Computed values

Mn2Au3 in I4/mmm, +2% biaxial strain parallel to (001) / TM / calculated VBM–CBM gap 0.00 eV
ordered NbReS3.5Te0.5 in Pm, +0.5% uniaxial strain parallel to [010] / HISS / calculated VBM–CBM gap 1.16 eV
TaTi5 in P6/mmm / GGA-PBEsol / calculated VBM–CBM gap 0.00 eV
Hf5Bi4 in I4/m, +0.8% biaxial strain parallel to (001) / LDA / calculated VBM–CBM gap 0.00 eV
Gd3SbO3 in C2/m, at 5 GPa / GGA-PBEsol (remark: not the ground state; doubtful: the gap is so narrow that the bands may be crossed or inverted) / calculated VBM–CBM gap 0.04 eV
Pt4Au2Se3S3 in P3m1 / LAK / calculated VBM–CBM gap 0.00 eV
ordered BBr1.5I1.5 in Pm, P = 2 GPa / DD-RSH-CAM / calculated VBM–CBM gap 4.65 eV
Zr2Ag2Tl3Sn in Fmmm / GGA-PBEsol / calculated VBM–CBM gap 0.00 eV
ZnGa3AsTe4 in P1 / AK13 / calculated VBM–CBM gap 1.46 eV
Hf4NbCN4 in R3m / r²SCAN / calculated VBM–CBM gap 0.00 eV
Y3Ni2MnAl3 in P-62m, spin-parallel state / GAM / calculated VBM–CBM gap 0.00 eV
CTi2 in P-3m1, with the lattice vectors of CV2 / AM05 / calculated VBM–CBM gap 0.00 eV
Ti3Au5 in P4/mmm / WC / calculated VBM–CBM gap 0.00 eV
PbGe2SSe2 in Imm2 / HSE06 / calculated VBM–CBM gap 0.73 eV
Ti3Nb3C4 in P3m1, with the lattice vectors of Ti3Cr3C4 / GGA-PBEsol / calculated VBM–CBM gap 0.00 eV
Ti3Rh6SnGe2 in Immm / vdW-DF3-opt1 / calculated VBM–CBM gap 0.00 eV
C8H4N2 in P21/c, at 4.5 GPa / r2SCAN+D3(BJ) / calculated VBM–CBM gap 2.85 eV
Mn3Ge in P6_3/mmc, P = 4 GPa / SOGGA / calculated VBM–CBM gap 0.00 eV; vs measured: Mn3Ge (phase not stated) at ambient pressure: band gap 0 eV (a metal, no gap)
Rb2HCl in P4/mmm / rVV10 / calculated VBM–CBM gap 3.12 eV
ordered BeSn0.5Ge0.5P0.5As1.5 in P1, P = 0.5 GPa / r2SCAN50 / calculated VBM–CBM gap 3.31 eV
LiTaO2 in P3m1, ordered P3m1 structure with 38% unlike-atom pairs / MVS / calculated VBM–CBM gap 0.00 eV
GaAl4B3N8 in P3m1 / r²SCAN / calculated VBM–CBM gap 1.19 eV
C5H9NO3S in P1, P = 4.5 GPa / r2SCAN+D3(BJ) / calculated VBM–CBM gap 4.32 eV
Ca2TeSe2 in I4/mmm / PBE0 / calculated VBM–CBM gap 1.59 eV